r2SCAN run on Pd6AlBi (P4/mmm), -1% uniaxial strain along [001] (remark: doubtful) finished: near-Fermi-level density of states (DOS, window half-width ≈ 0.2 eV) = 0.271 states/eV per atom